Calculated properties

La6Sb2AsTe3 (space group C2/m) by r²SCAN+rVV10 => plasma frequency 3.05 eV, rms Fermi velocity 5.15 ×10⁵ m/s, resistivity times mean free path 28.7 ×10⁻¹⁶ Ω m², lowest plasma frequency 2.81 eV, highest plasma frequency 3.25 eV, resistivity times mean free path along best axis 25.6 ×10⁻¹⁶ Ω m²
YNi4In intermetallic (space group No. 216) by DFT (r2SCAN) => plasma frequency 3.20 eV, rms Fermi velocity 2.87 ×10⁵ m/s, resistivity times mean free path 14.3 ×10⁻¹⁶ Ω m²
Fe2GeP (space group P21/c) by DFT (r2SCAN) => plasma frequency 1.31 eV, rms Fermi velocity 1.23 ×10⁵ m/s, resistivity times mean free path 40.5 ×10⁻¹⁶ Ω m², lowest plasma frequency 1.21 eV, highest plasma frequency 1.45 eV, resistivity times mean free path along best axis 35.9 ×10⁻¹⁶ Ω m²
Mn2NiRh9 intermetallic (space group No. 123) by DFT (r2SCAN) => plasma frequency 4.60 eV, rms Fermi velocity 3.20 ×10⁵ m/s, resistivity times mean free path 8.23 ×10⁻¹⁶ Ω m², lowest plasma frequency 3.64 eV, highest plasma frequency 5.01 eV, resistivity times mean free path along best axis 7.03 ×10⁻¹⁶ Ω m²
BaAgIn2Pb intermetallic (space group No. 107) by DFT (r2SCAN) => plasma frequency 3.65 eV, rms Fermi velocity 7.36 ×10⁵ m/s, resistivity times mean free path 30.9 ×10⁻¹⁶ Ω m², lowest plasma frequency 1.91 eV, highest plasma frequency 4.26 eV, resistivity times mean free path along best axis 23.4 ×10⁻¹⁶ Ω m²
scandium tin hydride (ScSnH) (space group No. 187) by DFT (r2SCAN) => plasma frequency 5.62 eV, rms Fermi velocity 9.49 ×10⁵ m/s, resistivity times mean free path 15.1 ×10⁻¹⁶ Ω m², lowest plasma frequency 2.62 eV, highest plasma frequency 6.63 eV, resistivity times mean free path along best axis 10.9 ×10⁻¹⁶ Ω m²
La6MgRu2 intermetallic (space group No. 12) by DFT (r2SCAN) => plasma frequency 2.22 eV, rms Fermi velocity 3.07 ×10⁵ m/s, resistivity times mean free path 31.8 ×10⁻¹⁶ Ω m², lowest plasma frequency 1.86 eV, highest plasma frequency 2.77 eV, resistivity times mean free path along best axis 21.7 ×10⁻¹⁶ Ω m²
barium strontium silicide (Ba2SrSi6) (space group No. 191) by DFT (r2SCAN) => plasma frequency 5.04 eV, rms Fermi velocity 6.43 ×10⁵ m/s, resistivity times mean free path 13.2 ×10⁻¹⁶ Ω m², lowest plasma frequency 2.88 eV, highest plasma frequency 5.82 eV, resistivity times mean free path along best axis 10.1 ×10⁻¹⁶ Ω m²
Sc4SnC2S (space group No. 187) by DFT (r2SCAN) => plasma frequency 3.69 eV, rms Fermi velocity 6.80 ×10⁵ m/s, resistivity times mean free path 28.3 ×10⁻¹⁶ Ω m², lowest plasma frequency 0.25 eV, highest plasma frequency 4.52 eV, resistivity times mean free path along best axis 18.9 ×10⁻¹⁶ Ω m²
copper telluride (CuTe2) (space group No. 164) by r²SCAN+rVV10 => plasma frequency 7.47 eV, rms Fermi velocity 10.2 ×10⁵ m/s, resistivity times mean free path 9.33 ×10⁻¹⁶ Ω m², lowest plasma frequency 6.93 eV, highest plasma frequency 8.45 eV, resistivity times mean free path along best axis 7.70 ×10⁻¹⁶ Ω m²
La6Pt2AsSe3 (space group C2/m) by r²SCAN+rVV10 => plasma frequency 1.60 eV, rms Fermi velocity 2.01 ×10⁵ m/s, resistivity times mean free path 42.9 ×10⁻¹⁶ Ω m², lowest plasma frequency 1.21 eV, highest plasma frequency 1.99 eV, resistivity times mean free path along best axis 30.8 ×10⁻¹⁶ Ω m²
CaMg4Ga2 intermetallic (space group No. 136) by DFT (r2SCAN) => plasma frequency 3.48 eV, rms Fermi velocity 4.80 ×10⁵ m/s, resistivity times mean free path 21.1 ×10⁻¹⁶ Ω m², lowest plasma frequency 3.25 eV, highest plasma frequency 3.92 eV, resistivity times mean free path along best axis 17.5 ×10⁻¹⁶ Ω m²